- CuAs2Cl (space group R3m): r²SCAN electronic part of the relative permittivity at the r²SCAN level 8.24